With PET-MAD-S 1.6 (machine-learned potential), we obtain for tetragonal Rh4Zn3Sn (I4/mmm) a formation energy per atom of -0.5 eV/atom.
Calculations on Cu2HgSnTe4 (Aem2) with r²SCAN yield a theoretical density of 6.562 g/cc, a mean nearest-neighbour (NN) spacing of 2.637 Å, a cell length a of 8.831 Å, a lattice parameter b of 8.769 Å and a c-axis lattice parameter of 12.51 Å. When Cu2HgSnTe4 (tetragonal, I-42m) is measured, the density is 6.81 g/cm³ (calculated from X-ray cell).
Calculations on Nb3VO6 (P6322) with MACE-MPA-0 (machine-learned potential) yield a minimum optical phonon frequency ω_min at the Γ point (imaginary modes negative) of 73.00 cm^-1.
Calculations on trigonal Ga6TeSe2S3 (P3m1) with PET-OMat-S+D3(BJ) (machine-learned potential) yield a minimum optical phonon frequency ω_min at the Γ point (imaginary modes negative) of 15.79 cm^-1.
Calculations on hexagonal MgTiTe2 (P63/mmc) with r2SCANh yield a calculated minimum direct energy gap of 0.535 eV.
With rVV10, we obtain for monoclinic ordered NbTe1.25S0.75 (Cm) a formation energy per atom of -0.7 eV/atom.
With GGA-PBEsol, we obtain for PtNi3Si2 (P-6m2) (at 1.5 GPa) a V/N of 12 Å³/atom.
Calculations on hexagonal SnTe2 (P63mc) with SCAN yield a density of states N(E) averaged over approximately EF ± 0.2 eV of 0.394 states/eV per atom.
With HSE, we obtain for tetragonal Ti2Ni4CdGa (P4/mmm) (remark: without LO-TO splitting) a highest optical phonon frequency at Γ of 301 cm^-1.
With HSE, we obtain for Ta2FeIr2CoAl2 (P-4m2) (remark: doubtful) a calculated energy band gap of 0.3 eV.
Calculations on NiMoH6 (R-3m) with HSE yield a formation energy per atom of 0.4 eV/atom.
Calculations on monoclinic Hf3Se4Te2 (C2/m) (at 1 GPa) with vdW-DF-cx yield a density of states N(E) averaged over approximately EF ± 0.2 eV of 0.107 states/eV per atom.